Simulation summary

surface decomposition of AlH(CH$_{3}$)$_{2}$F* to AlH(CH$_{3}$)$_{2}$* + F* on the Al termination of Al$_{3}$Ta(110) | rev-vdW-DF2 (remark: this method puts whole depositions too far uphill) | reaction energy at infinite separation of the adsorbed species: 0.22 eV
orthorhombic zirconium disilicide (ZrSi$_{2}$) (space group Cmcm), Zr-rich by 0.2 at.% | RPBE + transition-state theory with r²SCAN vibrations (remark: the same calculation in r2SCAN missed its lab check on diffusion in compounds; a lower path may exist) | E$_{a}$ of the formula-unit net-transport diffusivity (not tracer) at 300 °C, ∥ a: 1.97 eV | log10[D$_{f}$.u. (cm² s⁻¹)] for net mass transport, not tracer diffusion, at 100 °C, ∥ a: -34.2 | log10[D$_{f}$.u. (cm² s⁻¹)] for net mass transport, not tracer diffusion, at 300 °C, ∥ a: -24.9 | log10[D$_{f}$.u. (cm² s⁻¹)] for net mass transport, not tracer diffusion, at 400 °C, ∥ a: -22.3
clean (001) face of TiSi$_{2}$ in the C54 structure, surface Ti atom (bonded to 7 Si, and to Cl of the adsorbate; 0.1 Å above the adsorbate-free surface's top heavy atom) beside intact adsorbed AlCl3, adsorbed at an areal density of 0.64/nm² | PBEsol ΔSCF on r²SCAN+rVV10 geometries (remark: its lab check passed, but had no case like this; the thin slab distorts; the surface is metastable, as it has a lower form; its calibration, in a metal, may not carry over; at best metastable, as a reacted form is lower; a bond of the surface opens) | BE(Ti 2p3/2) relative to the Fermi edge with single-line experimental calibration: 453.99 eV
reaction Ta((CH3)3CNH)(NH3)* → Ta((CH3)3CNH)(NH2)* + H* on N-terminated ε-TaN(10-11) | RPBE//rev-vdW-DF2 (remark: the barrier may be too low, as DFT didn't follow the whole path) | activation energy (E$_{a}$) relative to the adsorbed reactant state: 0.59 eV
the reaction SiClI* → SiCl* + I* on Si-terminated IrSi(011) (axes b < a < c) | r²SCAN+rVV10//rev-vdW-DF2 (remark: not checked against measurements) | reaction energy at infinite separation of the adsorbed species: 0.09 eV
a free-standing (010) film of 5 cation layers cut from non-polar orthorhombic (Pbcn) Hf0.5Zr0.5O2, indexed on a 4.9 × 5.7 × 5.2 Å cell, Hf and Zr in alternate planes, bare | HSE06 on r²SCAN+rVV10 geometries (remark: not checked against measurements; the k-mesh can miss a band edge) | E$_{vac}$ − E$_{VBM}$ at the surface with the higher E$_{vac}$: 7.97 eV | ionisation potential referenced to the lower of the two faces' vacuum levels: 7.75 eV | EA (higher-vacuum-level surface): 2.63 eV | electron affinity relative to the lower of the film's two vacuum levels: 2.40 eV | calculated E$_{gap}$ (counting any surface states): 5.34 eV
gas-phase reaction BaEt2 → BaHEt + C2H4 | r²SCAN-D4//PBE0-D3(BJ) (remark: not checked against measurements; the saddle lies below the separated products) | enthalpy of activation at 298 K (one step): 75.6 kJ mol⁻¹
orthorhombic nickel monosilicide (NiSi) (space group Pnma), F bound to the Ni vacancy | r2SCAN (remark: not checked against measurements) | log10 of the vacancy concentration per host atom required to trap 50% of the F at 100 °C: -25.5 | log10 of the vacancy concentration per host atom required to trap 50% of the F at 400 °C: -14.2 | log10 of the vacancy concentration per host atom required to trap 50% of the F at 800 °C: -9.0